Simulation summary

Q: What does rev-vdW-DF2 give for C* on Sc-terminated ScSi(010) (axes c < a < b, 1.7 C atoms/nm², most stable site)?
A: The vibrational frequency of C in the fixed host (lowest of three modes) is 260 cm⁻¹, the vibrational frequency of C in the fixed host (middle of three modes) is 657 cm⁻¹ and the vibrational frequency of C in the fixed host (highest of three modes) is 687 cm⁻¹.